Simulation summary

crystal	symmetry	case	method	remark	result
triclinic C₁₆H₁₁ISe	P1	-	HSE06+D3	-	computed minimum direct band gap 1.940 eV
Nb2Mn	P-3m1	-	r2SCAN	-	ρ 8.640 g/cm3; average nearest-neighbor distance ⟨dNN⟩ 2.668 Å; lattice parameter a 4.434 Å; unit-cell parameter c 5.435 Å; mean distance d_avg of the 8 nearest atoms from the Mn site 2.709 Å
orthorhombic Pb₂CdSnS₄	Imm2	-	PET-MAD-S 1.6 (machine-learned potential)	-	highest Gamma-point phonon wavenumber of the calculated cell 259.1 cm⁻¹; relative energy E_rel (reference: P4mm ordering) 6.358 meV atom⁻¹
TaV2Si6	C222	+1.5% biaxial strain in the (001) plane	r2SCAN	-	volume 14 Å3/atom
orthorhombic PbAg₂GeO₄	I222	at 4 GPa	vdW-DF-C09	-	conduction-band effective mass 0.70 mₑ
tetragonal YHf₄Ni₅	P4/mmm	-	PET-OMat-S (machine-learned potential)	-	bulk modulus K 128 GPa
InGeP	P3m1	-	HSE06	-	computed energy band gap 0.7 eV
orthorhombic Ir₄AgCu	Amm2	-	PET-OMat-S (machine-learned potential)	-	bulk modulus K 234 GPa
HgPb2SnS4	Cmmm	-	SCAN	-	D(E) averaged from about 0.2 eV below to about 0.2 eV above EF 0.171 states/eV per atom
tetragonal Fr₂CuCl₅	P4/mmm	ε_biax = +1.5% in the (001) plane, all other strains zero	PBEsol	doubtful: the k-mesh, or the interpolation on it, may be too coarse	maximum local spin moment 0.292 Bohr magnetons
BiAs3Se6	P21/m	+0.75% biaxial strain in the (001) plane	PBEsol	-	conduction-band effective mass 0.14 mₑ
trigonal V₂Ru	P3̄m1	-	HSEsol	-	D(E) averaged from about 0.2 eV below to about 0.2 eV above EF 0.464 states/eV per atom; Fermi-surface average of vF 6.194 10⁵ m/s
tetragonal YLu₅Ru₄Ni₂	I4/mmm	-	SCAN+rVV10	-	D(E) averaged from about 0.4 eV below to about 0.4 eV above EF 0.497 states/eV per atom
tetragonal VPd₅Si	P4/mmm	-	r2SCAN	-	net magnetization 0.2 μB per atom
SnC	P63mc	-	optB88-vdW	-	volume 17 Å3/atom
orthorhombic Ba₃Sr₃Zn₂CdGe₃	Imm2	-	PBEsol	-	volume 30 Å3/atom
tetragonal B₇NP₆	I4̄m2	biaxially strained by -1.5% in the (001) plane	GFN1-xTB (tight binding)	-	computed energy band gap 2.0 eV
orthorhombic Nb₂FeCoNi₂GaAl	Pmm2	-	r2SCAN	-	net magnetization 0.5 μB per atom
cubic antiperovskite Ba₃SnO	-	biaxially strained by +2.4% in the (110) plane	LDA	-	energy difference ΔE with respect to the unstrained lattice 8.847 meV atom⁻¹; ⟨σ∥⟩ (tension positive) 2.061 GPa
NbW3Ni4Ge4	Pm	-0.75% biaxial strain in the (001) plane	r2SCAN	-	D(E) averaged from about 0.4 eV below to about 0.4 eV above EF 0.433 states/eV per atom; energy difference ΔE with respect to the unstrained lattice 1.595 meV atom⁻¹; ⟨σ∥⟩ (tension positive) -2.565 GPa
ZnO	F-43m	+2.25% shear strain between [110] and [001]	rigid-ion Morse (force field)	-	energy difference ΔE with respect to the unstrained lattice 1.269 meV atom⁻¹; shearing stress (τ) 1.552 GPa
monoclinic Zn₆STeSe₄	C2/m	-	r2SCAN	-	mean distance d_avg of the 6 nearest atoms from the Zn site 2.684 Å
monoclinic PbH₄	C2/c	-	DD-r2SCANH	-	computed minimum direct band gap 6.115 eV
orthorhombic Li₅NBr₂	Immm	biaxially strained by -1.5% in the (001) plane	HSE06	-	computed minimum direct band gap 3.635 eV; energy difference ΔE with respect to the unstrained lattice 2.045 meV atom⁻¹; ⟨σ∥⟩ (tension positive) -1.186 GPa